Formula  Space group  Case  Theory  Remark  Result
one Fe atom on free-standing monolayer 1T-TiS2 with two S vacancies, one in each face and as close as they can be  -  -  HSE06+rVV10 on r2SCAN+rVV10 geometries  the same calculation in r2SCAN+rVV10 missed its lab check; includes a lasting relaxation of the sheet; the empty opening is metastable  binding strength at the deepest site, measured from the isolated atom (positive if bound) 3.39 eV; saddle-point energy for passing through, measured from the free-atom limit -2.14 eV; energy of the lowest-energy site referenced to the adatom on the pristine sheet -0.04 eV; energy difference between the penetration transition state and an adatom on the pristine sheet, positive if the transition state is higher 1.21 eV
CuAl2  #140  Ti_Al–Ti_Al defect pair, θ phase structure, 96-site supercell  RPBE on rescaled r2SCAN geometries  not checked against measurements  binding energy of the lowest-energy configuration found (positive = attractive) 0.123 eV